| Compound | Space group | Case | Functional | Volume [Å³ per atom] |
|---|---|---|---|---|
| BiHfBaKO6 | F-43m | under 12 GPa pressure | PBEsol+D3(BJ)-ATM | 13 |